Computed values

Compound; System; Functional; Remark; Result
clean W(110); reaction Ru(PhEt)(Et-chd) → Ru(PhEt)* + Et-chd* (Ru(PhEt)(Et-chd) = (1-ethyl-1,4-cyclohexadiene)(ethylbenzene)ruthenium), 1.13 nm² cell; r2SCAN+rVV10; "this method missed its lab check on barriers; from a constrained structure, not a true saddle"; energy of the transition state with respect to the separated reactants -4.80 eV
amorphous Si3N4 with 4.3 NH2 and 4.3 NH per 100 Å² of surface; "reaction N-H* + HfCl4 → N-HfCl3* + HCl at a full inhibitor layer of 2,2,6,6-tetramethyl-3,5-heptanedione (enol) (bound by Hthd + NH2* → C11H19O2* + NH3; 1.7 per nm²), less one molecule per cell,, 1.16 nm² cell"; optB88-vdW//r2SCAN+rVV10; "not checked against measurements; its edge-sharing tetrahedra may be unusually reactive; one patch of a glass that a learned potential made; the reference layer relaxed to a lower form; the slab has a lower form"; "energy of the transition state with respect to the separated reactants -0.81 eV; activation barrier from the adsorbed state 1.19 eV; change in transition-state energy on inhibition, inhibited minus uninhibited, most favourable site on each surface 0.42 eV; adsorbed-product state energy with respect to the isolated reactants -1.12 eV; ΔE_rxn (separated reactants → separated products) -0.64 eV"